Simulation summary

Task: estimate the DFT-PBEsol result for ordered Ge1.5Si1.5N4 (C2) (-3% biaxial strain parallel to (001)).
Answer: volume per atom 10.0 A^3/atom

Q: What does DFT-PBEsol give for Fe2PtNi (Pmm2) (-1.5% biaxial strain in the (010) plane)?
A: The volume per atom is 11.9 A^3/atom.